Calculated properties

Hg incorporated on the Tl sublattice in tetragonal TlInTe<sub>2</sub> in I4/mcm, tetragonal (1 in 8) was studied in GGA-PBE (remark: doubtful), where its substitution energy E<sub>sub</sub> equals 1.1 eV. The (001) surface of Mg4ZnO5 in Immm (7.5 Å film) was studied in SevenNet-l3i5 (machine-learned potential), where its γ<sub>surf</sub> equals 2.1 J/m². Within r²SCAN, RbNa<sub>2</sub>BO<sub>3</sub> in Pmmn, orthorhombic (remark: doubtful: it includes the strain energy of another functional's geometry) is found to have a formation energy of -2.2 eV atom⁻¹. MnP-type PdGe(010) (7.1 Å film) was studied in r²SCAN, where its near-Fermi-level density of states (DOS, window half-width ≈ 0.4 eV) equals 0.403 states/eV per atom. As measured, HfW2 (Fd-3m) has a = 7.556 Å (MgCu2 type). cubic Laves phase HfW<sub>2</sub> was studied in GGA-PBEsol, where its lattice parameter along the a axis equals 7.542 Å. Hg2Zn3S5 in R3m was studied in r²SCAN, where its calculated minimum direct energy gap equals 0.709 eV. A sheet of PtS2 was studied in optB88-vdW, where its electron affinity (EA) equals 4.8 eV. Within GGA-PBEsol, the neutral Mn vacancy in MnS in R-3m, rhombohedral (28-atom cell) (remark: doubtful: the moment doesn't fit the electron count, so bands are partly filled on this k-mesh) is found to have a total spin magnetic moment of the cell of 4.165 Bohr magnetons and a largest single-site spin moment (m<sub>max</sub>) of 4.015 Bohr magnetons.